DFT results

r2SCAN+SOC run on Pt2B [P6_3/mmc], platinum-site cadmium, sublattice concentration 1/16 finished: density of states within about 0.4 eV of the Fermi energy = 0.411 states/eV per atom
PBEsol run on Ti2CrZn [P4/mmm], (110) surface, 6.5 Å film finished: density of states within about 0.2 eV of the Fermi energy = 1.399 states/eV per atom
MACE-MPA-0 (machine-learned potential) run on PbSnSSe [R-3m] finished: lowest zone-centre optic mode frequency (negative when imaginary) = 16.49 cm^-1
rMS-RPBEl run on PdFeOTe (100) surface [P4/nmm], slab thickness = 5.8 Å finished: WF = 4.22 eV
HSE06 run on TiRu3O8 [P2/m], neutral missing oxygen atom (site 4 of 4), supercell of 48 atoms finished: density of states within about 0.4 eV of the Fermi energy = 0.236 states/eV per atom
r2SCAN run on V2NbTa2C5 [R-3m], carbon-site nitrogen (next to 3 Nb and 3 V), sublattice concentration 1/20 (remark: doubtful: the cells may differ in a second way, such as a distortion that only some of them made, so their differences needn't come from the stated change) finished: density of states within about 0.4 eV of the Fermi energy = 0.366 states/eV per atom
r2SCAN run on ZnSnO3 [R32], neutral fluorine interstitial, supercell of 40 atoms finished: net spin magnetic moment per cell = 1 μ_B, maximum local spin moment = 0.082 μ_B
HSE06 run on RuCoCu, (10-10) film, thickness of about 9 Å, with substitution of the outermost Cu by Pd finished: density of states within about 0.2 eV of the Fermi energy = 0.378 states/eV per atom, degree of spin polarisation around E_F = -18.20 %, maximum local spin moment = 2.309 μ_B
r2SCAN run on cotunnite-type EuCl2 finished: average volume per atom = 25.2 Å3/atom
PBEsol run on Y2ZrP3 [I4/mmm], (100) surface, 9.7 Å film finished: density of states within about 0.2 eV of the Fermi energy = 0.251 states/eV per atom
MACE-MPA-0 (machine-learned potential) run on TiW2Al5 [P4/mmm], neutral aluminum-on-titanium antisite, 32-atom supercell, elemental reference states finished: formation energy = 0.43 eV
PBEsol run on CaCu2O3 [Pmmn], copper-site scandium, x_Sc = 12.5% (remark: doubtful: it relaxed to a cell whose proportions differ from the given one's by over 8%) finished: density of states within about 0.4 eV of the Fermi energy = 0.315 states/eV per atom
HSE06 run on La6AuGa [C2/m], gallium-site germanium, sublattice concentration 1/4 finished: density of states within about 0.4 eV of the Fermi energy = 0.779 states/eV per atom
optB86b-vdW run on SnGeBi2Se5 (010) surface [Cm], slab thickness = 11.6 Å finished: electron affinity = 3.89 eV
HSE06 run on SrCu3Ge2 [C2/m], (110) surface, 7.8 Å film finished: theoretical band-gap energy = 0.00 eV
PBEsol run on Ga3Al5P5As3 [Cm], gallium-site cadmium (site 3 of 3), sublattice concentration 1/6 finished: substitutional energy = 1.38 eV
PBEsol run on Nb5Pd2 (100) surface [I4/mmm], slab thickness = 6.6 Å finished: density of states within about 0.2 eV of the Fermi energy = 1.361 states/eV per atom
HSE06 run on CuV2F12, sheet finished: theoretical largest eigenvalue gap in the neighborhood of the Fermi level = 4.170 eV, theoretical occupied-unoccupied gap = 4.170 eV, maximum local spin moment = 0.853 μ_B
optB88-vdW run on PtCu2 (001) surface [I4_1/amd], slab thickness = 5.6 Å finished: WF = 5.35 eV
PBEsol+DMFT run on LaFe [R-3m] finished: largest screened d-shell local moment in the paramagnetic phase = 0.914 μ_B, maximum short-time (τ = 0) d-shell moment = 1.979 μ_B, quasiparticle mass enhancement = 1.919
r2SCAN+SOC run on YZn2Al2 [I4/mmm] finished: E_f = -0.47 eV per atom
HSE06 run on LaYRu4 [F-43m], neutral ruthenium-on-yttrium antisite, supercell of 24 atoms finished: density of states within about 0.4 eV of the Fermi energy = 0.988 states/eV per atom
PBEsol run on Nb5Mo [P4/mmm] finished: single-crystal elastic constant C33 = 288.7 GPa, single-crystal elastic constant C44 = 27.87 GPa, polycrystalline Poisson's ratio ν (Hill average) = 0.396, longitudinal wave speed c_L in a polycrystal = 5.294 km s⁻¹, polycrystalline transverse sound velocity = 2.198 km s⁻¹, Debye temperature (elastic) = 287.5 K
r2SCAN run on NbWMo2C2 [P21], (001) surface, 12.1 Å film finished: surface energy σ = 3.28 J/m²
HSE12 run on Sc2GeSe4 [R3m], neutral Se vacancy (site 4 of 4), 28-atom cell finished: theoretical largest eigenvalue gap in the neighborhood of the Fermi level = 0.701 eV, theoretical occupied-unoccupied gap = 0.701 eV
r2SCAN-L run on La2Ta4SiGe3C2 [I4mm] (remark: doubtful: it includes the strain energy of another functional's geometry) finished: E_f = -0.61 eV per atom
r2SCAN+D3(BJ) run on Mg5Rh6Sn [Cmmm], (010) surface, 19.7 Å film finished: WF = 4.34 eV
HSE06 run on LiLa2FeO6 [R-3] (remark: not the ground state) finished: theoretical largest eigenvalue gap in the neighborhood of the Fermi level = 2.656 eV, theoretical occupied-unoccupied gap = 2.656 eV, maximum local spin moment = 2.712 μ_B
r2SCAN+SOC run on ordered Hf0.5Ti1.5C [P-3m1] finished: density of states within about 0.4 eV of the Fermi energy = 0.755 states/eV per atom
r2SCAN run on PtZn3 (100) surface [I4/mmm], slab thickness = 9.3 Å finished: surface energy σ = 1.48 J/m²
PBEsol run on Hf2CuAuZn8 [Immm] finished: density of states within about 0.4 eV of the Fermi energy = 0.356 states/eV per atom, enthalpy of mixing ΔH_mix from the P6/mmm end members HfAuZn4 and HfCuZn4 = 2.195 meV/atom
HSE06 run on Fr2NiCl6 (110) surface [Fm-3m], slab thickness = 14.5 Å finished: theoretical band-gap energy = 2.00 eV